Simulation summary

## Ca2Al2O5 [Ima2], Nb substituting for Ca, 1 in 8
DFT (PBEsol) results
remark: doubtful: two programs disagree under PBEsol
maximum spin magnetic moment on a single atom: 1.488 μ_B

## La2ScZn3Ga4 [C222], Ag substituting for Zn (4-fold site), 1 in 9
HSE06 hybrid DFT results
substitution energy E_sub: 0.25 eV

## CaV₂O₅ [#11], H atom occupying an O lattice site (next to 3 V), 1 in 20
vdW-DF2 results
total spin magnetic moment of the cell: 0.998 μ_B
maximum spin magnetic moment on a single atom: 1.245 μ_B

## CaSc₄Se₅ [#12], Hf atom occupying a Sc lattice site (site 1 of 2), 1 in 12
r2SCAN meta-GGA results
electronic DOS in a window of about ±0.4 eV centered on the Fermi energy: 0.466 states/eV per atom

## MgPd₄Zn₃ [#123], Pb atom occupying a Mg lattice site, 25% Pb
mBEEF results
electronic DOS in a window of about ±0.4 eV centered on the Fermi energy: 0.245 states/eV per atom

## TiV₂MoN₄ [#156], Sb atom occupying a Mo lattice site, 1 in 4
r2SCAN meta-GGA results
electronic DOS in a window of about ±0.4 eV centered on the Fermi energy: 0.422 states/eV per atom

## AgCuS6 [C2/m], sheet, 2 layers
DFT-LDA results
electronic DOS in a window of about ±0.2 eV centered on the Fermi energy: 0.338 states/eV per atom

## Ti₈Mo₄NiRh₃ [#221]
PET-OMat-S (machine-learned potential) results
volume per atom: 15.1 Å³ per atom

## In₅Al₃P₇Sb [#6], neutral In on the P site (site 7 of 7), 32-atom cell, from the pure elements
TPSS results
remark: doubtful: it includes the strain energy of another functional's geometry
defect formation enthalpy ΔH_f: 2.59 eV

## Ag₄Al₃GaTe₈ [#8]
PET-OMat-S (machine-learned potential) results
polycrystalline transverse sound velocity: 1.583 km s⁻¹
Debye temperature from elastic constants: 166.8 K

## MgZrPdAg (110) surface [#216], 9.3 Å film
r2SCAN meta-GGA results
average nearest-neighbor distance: 2.672 Å
extent of the slab's atomic coordinates along the surface normal: 8.168 Å
shortest interatomic distance: 2.544 Å

## La4Zn4SiGe3 [C2]
HSE06 hybrid DFT results
heat of formation: -0.73 eV atom⁻¹

## SnGe₂Si₄ [#160], neutral vacant Si site (site 5 of 8), 42-atom cell
r2SCAN meta-GGA results
largest displacement magnitude among host-lattice atoms: 2.049 Å

## Y2FeAl6 [Fm-3m]
r2SCAN meta-GGA results
remark: doubtful
bulk modulus: 86 GPa

## TiMoC [#160], S atom occupying a C lattice site (site 2 of 2), 1 in 8
MS-PBEl results
electronic DOS in a window of about ±0.4 eV centered on the Fermi energy: 0.688 states/eV per atom

## Ca₃WN₃ (0001) surface [#176], 7.5 Å film
DFT (PBEsol) results
remark: doubtful: the reference from which the result counts may be unsound
surface energy per unit area: 0.69 J m⁻²

## SrIr₆SiAs₃ [#187], neutral vacant Ir site (10-fold site), 33-atom cell
r2SCAN+SOC results
electronic DOS in a window of about ±0.4 eV centered on the Fermi energy: 0.393 states/eV per atom

## NbIr₃ [#221], Hf atom occupying an Ir lattice site, 1 in 24
HSE06 hybrid DFT results
electronic DOS in a window of about ±0.4 eV centered on the Fermi energy: 0.286 states/eV per atom

## Ti₄SnTe₈ (001) surface [#216], 5.6 Å film
HSE06 hybrid DFT results
remark: doubtful
electron affinity (EA): 4.73 eV

## HfB (001) surface [#63], 6.4 Å film
DFT (PBEsol) results
electronic DOS in a window of about ±0.2 eV centered on the Fermi energy: 0.590 states/eV per atom

## YPtPdIn [#216], Cu atom occupying a Pt lattice site, 1 in 8
r2SCAN+SOC results
remark: doubtful: it includes the strain energy of another functional's geometry
substitution energy E_sub: 1.41 eV

## BaHfF₆ [#67]
HSE06 hybrid DFT results
density: 5.994 g/cm³
c-axis length: 5.526 Å
mean bond length at the Hf site for 8-fold coordination: 2.113 Å

## CoRu₅Ni₂Cu₆ [#38]
SevenNet-0 (machine-learned potential) results
volume per atom: 12.7 Å³ per atom

## SnGeSi₆ [#111]
SCAN results
heat of formation: 0.10 eV atom⁻¹